{"formula": "YFe3RhAs12", "sg": "R-3", "case": "temperature: 300", "xc": "r²SCAN", "largest eigenvalue of κ_lat (r2SCAN, phonon BTE, T = 300 K) [W/m·K]": 1.80, "lattice contribution to the thermal conductivity at 300 K (directional average, single isotope per element, r2SCAN + BTE) [W/m·K]": 1.76, "four-phonon scattering fraction for heat-carrying modes at 300 K from the Boltzmann transport equation with r2SCAN [%]": 16.4, "phonon mean free path at 50% cumulative lattice thermal conductivity at 300 K (BTE, r2SCAN) [nm]": 3.4, "κ_lat along the a axis at 300 K from the phonon Boltzmann equation in r2SCAN [W/m·K]": 1.72, "component of the lattice thermal conductivity tensor along b at 300 K (DFT-r2SCAN, BTE) [W/m·K]": 1.72}